DFT results

formula & symmetry & case & functional & remark & result \\
\hline
Ge2SiTa3V3 & P-62m & - & DFT (LDA) & doubtful: it includes the strain energy of another functional's geometry & ΔE_f -0.44 eV per atom \\
ZrNb2MoN4 (zirconium niobium molybdenum nitride) & P3m1 & N_i^×, 32 atoms per supercell & DFT-r2SCAN & - & density of electronic states g(E) within roughly 0.4 eV on either side of the Fermi level 0.307 states/eV per atom \\
CsBr2 (cesium bromide) & I4/mmm & (110) face, film 6.9 angstroms in thickness & DFT-r2SCAN & - & electron affinity (EA) 3.50 eV \\
SnGe3S2Se2 & R3m & (11-20) surface, 7.8 Å film & DFT-HSE06 & - & electron affinity (EA) 3.82 eV \\
Bi6MoO12 (bismuth molybdenum oxide) & R-3 & - & optB86b-vdW & doubtful: it includes the strain energy of another functional's geometry & ΔE_f -1.57 eV per atom \\
D019 Ti3Sn & P63/mmc & Au substituting for Sn, 1 in 6 & DFT (LDA) & - & density of electronic states g(E) within roughly 0.4 eV on either side of the Fermi level 1.285 states/eV per atom \\
CaRh2GaGe & I4mm & neutral Ca vacancy, 25-atom cell, from the pure elements & MACE-MPA-0 (machine-learned potential) & - & E_f 3.15 eV \\
Sc2Te3 (scandium telluride) & R-3 & (11-20) face, film 10.6 angstroms in thickness & DFT-HSE06 & - & calculated minimum vertical band gap 1.296 eV \\
Ag2F4ORuS & Cm & - & PBE0 & - & calculated bandgap energy 1.40 eV \\
AlGaMgS3Te & P1 & - & SCAN+rVV10 & - & m_e* 0.32 m_e \\
Sc5PtNi4 intermetallic & P4/mmm & - & DFT-HSE06 & doubtful: it includes the strain energy of another functional's geometry & ΔE_f -0.68 eV per atom \\
S2SeZn3 & Cmc21 & - & DFT-HSE06 & - & ΔE_f -0.93 eV per atom \\